DFT results

formula & symmetry & system & theory & remark & ΔE$_{overall}$ per atom removed [eV] \\
\hline
bulk solid phase of ZnO & P63mc & etch reaction ZnO(s) + 2 HCl(g) + THF(g) → ZnCl2(THF)(g) + H2O(g) & HSE06-D3(BJ)//r²SCAN+rVV10 & only r2SCAN+rVV10 has a lab check's verdict & -0.80 \\